Li replacing Ga in Al7 Ga1 N8 (Cm) (atomically ordered alloy) was studied in r²SCAN, where its lithium Bader net charge at a total defect charge of -2 equals 0.87 e.